DFT results

We ran harmonic transition-state theory on r²SCAN+rVV10//rev-vdW-DF2 on Ir(acac)3* -> Ir(acac)2* + acac* on Ir(111), NH precoverage 3.7 per nm² (1.61 nm² cell, acac: acetylacetonate) (remark: the same calculation in rev-vdW-DF2 missed its lab check on clean surfaces' barriers; the layer has a lower arrangement that the search missed; the search may have missed a lower arrangement of the layer; may be too fast, as any rise to the separated fragments isn't counted) and found that its log10 of the forward rate constant in s⁻¹ (200 °C) is -3.6, its log10 of the forward rate constant in s⁻¹ (300 °C) is -0.6 and its log10 of the forward rate constant in s⁻¹ (400 °C) is 1.6.
When CdTe (F-43m) with Cl on 1.56% of the Te sites (2.3×10²⁰ cm⁻³) (periodic array of neutral dopants, at the undoped r2SCAN+rVV10 lattice) is calculated with r2SCAN (remark: not checked against measurements), the mean linear lattice strain if the cell were freed is 0.043 %, the linear lattice strain per dopant density is 1.89 Å³ and the computed change in the band gap from the dopants' lattice strain alone is -0.004 eV.
We ran PBE0-D3(BJ)/SMD//B3LYP-D4 on the aqueous-phase reaction between HF and SiF3(SiH(SiH3)2) producing SiF4 and SiH2(SiH3)2 (1 mol dm⁻³ in pure water, undissociated forms, no explicit solvent) (remark: checked against only a few measurements; the continuum hydrates HF too weakly) and found that its Gibbs energy of reaction at 25 °C is -105.1 kJ/mol.
We ran optB88-vdW//rev-vdW-DF2 on the reaction cyclo[CH(Si)CHCHCHCH]* → (Cp)* + Si* on Si-terminated Mo5Si3(110) (remark: not checked against measurements) and found that its reaction energy (each species adsorbed separately) is 0.53 eV.
When a C atom (bonded to 2 H, C and Si) of intact adsorbed (3-aminopropyl)triethoxysilane on (2×2)-O/Ru(0001) (0.25 ML, hcp hollow) (surface coverage 0.57 nm⁻²) is calculated with RPBE ΔSCF on r²SCAN+rVV10 geometries (remark: not checked against measurements), the core-level C 1s binding-energy shift (relative to C bonded to 2 H, C and Si in gaseous APTES, after adding the adsorbate-free surface's work function) is 0.45 eV.
When anatase TiO2 co-doped with 1 Sc and 1 V on Ti sites per 16 formula units (most stable configuration found, fully relaxed cell, P1 symmetry, ideal anatase axes with a ≤ b) is calculated with LDA (remark: the same calculation in r2SCAN+rVV10 missed its lab check; the cell is polar, so this may be a frozen ferroelectric's response), the soft-mode share of the ionic permittivity along c is 0.31.
We ran RPBE on rescaled r²SCAN geometries on oxygen at an interstitial site (O_i) in TaB2 (space group P6/mmm) (preferred site, O with 2 B nearest neighbors, H2O as O source and H2 as by-product) (remark: not checked against measurements; the real crystal is probably full of vacancies, unlike this ideal one) and found that its solution energy (without zero-point energy) is 4.25 eV and its solution energy (with zero-point energy from r2SCAN) is 4.09 eV.
We ran r²SCAN on HSE06 geometries on a substitutional gold impurity at the silicon site (Au_Si) in 4H-SiC (space group P63mc) (4H polytype, charge -1, spin 1, on the hexagonal site of Si, about Cs symmetry, nucleus: Si with 4 C at 1.82 to 1.89 Å, 3.16 Å from the atom with the most spin) (remark: the ground state is unsure; the isotropic part lacks core polarization) and found that its isotropic ²⁹Si hyperfine coupling a is 7.73 MHz and its axial ²⁹Si hyperfine coupling b (A∥ = a + 2b) is 0.25 MHz.